Simulation summary

We ran RPBE on aluminum nitride in P6₃mc (wurtzite phase, under pure shear stress on the (11-22) plane in the [11-2-3] direction) and found that its shear stress (true) at 1.4% applied shear strain is 1.76 GPa, its shear stress (true) at 3.5% applied shear strain is 4.32 GPa, its shear stress (true) at 7% applied shear strain is 8.24 GPa, its shear stress (true) at 10.5% applied shear strain is 11.3 GPa, its shear stress (true) at 12.2% applied shear strain is 12.4 GPa and its shear stress (true) at 14% applied shear strain is 13.0 GPa.